NH2/OH/NH-terminated amorphous Si2N2O (1.7, 3.4 and 3.4 groups/nm², respectively), reaction N-H* + Ge2H6 → N-GeH2(GeH3)* + H2, surface cell area 1.18 nm² by ωB97M-V//r2SCAN+rVV10 with a CCSD(T) cluster correction (remark: r2SCAN+rVV10 missed its lab check on barriers; its edge-sharing tetrahedra may be unusually reactive; one patch of a glass that a learned potential made; the slab has a lower form) -> energy of the transition state with respect to the separated reactants 1.52 eV
non-crystalline SiCN hydrogenated to 39 at.% H (cell formula Si36N22C28H54), reaction Si-C + CH3OH → Si-OCH3 + H-C of one molecule with one Si-C bond, mean value for 3 representative bonds by r2SCAN on r2SCAN+rVV10 geometries (remark: barely checked against measurements; the glass is a bond-switching model; probably about 0.2 eV too low, to judge by coupled cluster on molecules; many such bonds gave no path) -> transition-state energy relative to the gas-phase molecule and pristine glass 2.91 eV, reaction barrier measured from the molecule's most stable state beside the bond 3.15 eV
methylated amorphous SiO2 (a model of SiOCH), with 2.8 Si-CH3 and 1.4 OH per nm², reaction O-H* + Ru(EtCp)(NC4H4) → O-Ru(EtCp)* + pyrrole (Ru(EtCp)(NC4H4) = (ethylcyclopentadienyl)(pyrrolyl)ruthenium) at a full inhibitor layer of (dimethylamino)trimethylsilane (bound by SiMe3(NMe2) + H* → SiC3H9* + C2H7N; 0.7 per nm²), 1.45 nm² cell by r2SCAN+rVV10 (remark: not checked against measurements; from a constrained structure, not a true saddle; one patch of a glass that a learned potential made; the slab may have a lower form; the true top may be higher) -> energy of the transition state with respect to the separated reactants 0.43 eV, transition-state energy relative to the adsorbed state 1.11 eV, E_TS(inhibited) − E_TS(uninhibited), each at its best site 0.28 eV
bare Ru(0001), reaction Ru(chd)(CO)3 → C9H7O3Ru* + H* (by C-H scission; Ru(chd)(CO)3 = tricarbonyl(1,3-cyclohexadiene)ruthenium) at a full inhibitor layer of 3-hexyne (bound by hexyne → C6H9* + ½ H2; 3.2 per nm²), 1.57 nm² cell by optB88-vdW//r2SCAN+rVV10 (remark: not checked against measurements; an unconfirmed saddle; the inhibitors move aside, over an unknown barrier) -> energy of the transition state with respect to the separated reactants 1.52 eV, transition-state energy relative to the adsorbed state 2.12 eV, E_TS(inhibited) − E_TS(uninhibited), each at its best site 3.66 eV